Computed values

Formula, System, Method, Remark, "Core-level Si 2p3/2 binding energy (from the vacuum level of the adsorbate-free surface, calibrated to one measured line) [eV]", Core-level Si 2p3/2 binding-energy shift (relative to the substrate's own line) [eV], Initial-state part of the Si 2p3/2 shift (relative to the substrate's own line) [eV], Final-state (screening) part of the Si 2p3/2 shift (relative to the substrate's own line) [eV]
β-Si3N4(0001) with 6.0 NH2 and 6.0 NH per nm², "Si atom (in Cl5H5HfN3Si2; bonded to 2 N, 2 Cl and Si) of the adsorbed product of the step Hf-N-H* + Si2Cl6 → Hf-N-Si(SiCl3)Cl2* + HCl (earlier: HfCl4 binds at N-H and loses Cl as HCl, then NH3 replaces the grafted group's Cl with NH2, releasing HCl (three times); SiCl3 = trichlorosilyl), coverage 0.67 per nm²", r²SCAN ΔSCF on r²SCAN+rVV10 geometries, "its lab check passed, but had no case like this; the product may have lower forms", 104.92, 0.25, 0.32, -0.07